Computed values

When ordered Hg₀.₂Cd₀.₄Zn₀.₄S (space group R3m, rhombohedral) (+2% biaxial strain in the (0001) plane) is calculated with PBEsol, the hole mass (harmonic mean over directions) is 0.249 m_e, the energy relative to the unstrained cell is 5.627 meV/atom and the mean in-plane stress, positive in tension is 1.980 GPa. We ran PBE on an atomically thin sheet of BiAgCl₄ (on the lattice of NaBiCl4) (remark: doubtful) and found that its hole mass (harmonic mean over directions) is 1.388 m_e. We ran LDA on ordered Ge₀.₂₅Si₀.₇₅ (space group Cm, monoclinic) (-0.75% uniaxial strain along [100]) and found that its hole mass (harmonic mean over directions) is 0.202 m_e. When PtSnS₄ (space group P2/m, monoclinic) is calculated with PBE+D3(BJ), the hole mass (harmonic mean over directions) is 0.485 m_e. When AlGa₂N₃ (space group P3m1, trigonal) (+3% uniaxial strain along [11-20]) is calculated with PBE, the hole mass (harmonic mean over directions) is 0.478 m_e. When ZnBe₂H₆ (space group C222, orthorhombic) is calculated with r2SCAN, the hole mass (harmonic mean over directions) is 1.115 m_e. We ran r2SCAN on ordered Mg₀.₂₅Cd₀.₂₅Zn₀.₅O (space group Amm2, orthorhombic) and found that its hole mass (harmonic mean over directions) is 0.674 m_e. We ran PBE on ordered Hf₀.₂₅Zr₀.₇₅S₂ (space group P1, triclinic) (-1.6% uniaxial strain along [100]) and found that its hole mass (harmonic mean over directions) is 0.446 m_e, its energy relative to the unstrained cell is 1.374 meV/atom and its uniaxial stress, positive in tension is -1.199 GPa.